| Crystal | Space group | System | Functional | Result |
|---|---|---|---|---|
| ordered Li0.5Na0.5BiSe2 | P2/m | - | HSE06 | calculated minimum direct band gap 1.735 eV |
| HfZrMo4O16 | C2 | - | HSE06 | calculated minimum direct band gap 4.415 eV; median of the energy distribution of optical transitions 8.309 eV |
| C6FI2N3O6 | C2 | under 0.5 GPa | rev-vdW-DF2 | calculated minimum direct band gap 2.019 eV |
| antifluorite Mg2C | - | under uniaxial strain of +2% in the [111] direction | PBEsol+D3(BJ) | calculated minimum direct band gap 1.589 eV |
| Cl | Cmce | under 6 GPa | GW (G₀W₀@HSE06) | calculated minimum direct band gap 5.769 eV |
| Ba2TlO3F | P4/nmm | lattice fixed to that of Ba2InO3F | PBE0 | calculated minimum direct band gap 3.788 eV |
| TlIBr6 | R-3m | - | HSE06 | calculated minimum direct band gap 2.131 eV |
| BaGe4O9 | P321 | -0.8% biaxial strain parallel to (11-20) | PBEsol | calculated minimum direct band gap 3.331 eV |